Simulation summary

When the Σ11 (77-1)/(-5-57)[1-10] asymmetric tilt grain boundary in fcc Rh is calculated with RPBE (remark: the same calculation in r2SCAN missed its lab check), the interfacial energy of the grain boundary is 1.143 J/m2.
When the Σ59 (553)[1-10] symmetric tilt grain boundary in fcc Cu is calculated with PBEsol (remark: the same calculation in r2SCAN missed its lab check), the interfacial energy of the grain boundary is 0.919 J/m2.